r2SCAN molecular dynamics gives one impact of a neutral 50 eV Ar atom on aminated monoclinic HfO2(001), with 3.8 bridging NH2 and 3.8 bridging OH per nm², after adding 3.8 HF per nm² (0° incidence, line of flight 0.12 Å from F located 0.3 Å above the top and 1.94 Å from Hf located 0.8 Å under the top, surface temperature 0 K) (remark: not checked against measurements; one trajectory, not a mean) an outgoing angle of the reflected argon atom with respect to the surface normal of 3 ° and a total scattering angle of reflected Ar with respect to the incident beam direction of 177 °. r2SCAN molecular dynamics gives one impact of a neutral 25 eV Ar atom on tetragonal α-cristobalite SiO2(101) with single silanols (4.9 per square nanometre) and 2.5 added HCl per square nanometre (incident along the normal, aimed at a point 0.1 Å from the highest Si atom, on a line that passes 1.16 Å from H 0.5 Å above the top and 0.81 Å from O 0.1 Å below the top, slab at 0 K) (remark: not checked against measurements; one trajectory, not a mean) an outgoing angle of the reflected argon atom with respect to the surface normal of 45 ° and a total scattering angle of reflected Ar with respect to the incident beam direction of 135 °.